Calculated properties

Pd3Zn2O8 (C2/m), (110) facet, film thickness 10.0 Å; HISS; theoretical bandgap 2.44 eV